DFT results

When ordered In0.75Ga0.25S (Cmcm, No. 63) is calculated with HSE06, the volumetric mass density is 4.183 g/cm^3, the mean distance to the closest neighbouring atom is 2.487 Å, the lattice parameter a is 12.09 Å, the b lattice parameter is 6.331 Å, the lattice constant c is 11.25 Å and the mean S-site bond distance (CN = 2) is 2.389 Å.
We ran r2SCAN on Cs2Li3AgCl4I2 (P1, No. 1) and found that its volumetric mass density is 3.388 g/cm^3, its mean distance to the closest neighbouring atom is 2.591 Å, its lattice parameter a is 6.057 Å, its b lattice parameter is 7.680 Å, its lattice constant c is 8.711 Å and its average distance between Li and its 2 nearest neighbours is 2.275 Å.